Simulation summary

Task: estimate the DFT-r2SCAN result for cubic nickel diphosphide in Pa-3, no. 205 (remark: may be too low, without LO-TO splitting).
Answer: highest phonon frequency 507 cm-1

Q: What does DFT-r2SCAN give for NaCuSe in P4/nmm, no. 129?
A: The rms displacement along one axis at 0 K (Na) is 0.070 Å, the rms displacement along one axis at 0 K (Cu) is 0.065 Å and the rms displacement along one axis at 0 K (Se) is 0.046 Å.